We ran DFT-r2SCAN on a Mg2Sc3Pd4(0001) slab (space group P-3m1, no. 164) (8.7-Å-thick slab) and found that its surface formation energy is 0.99 J/m^2.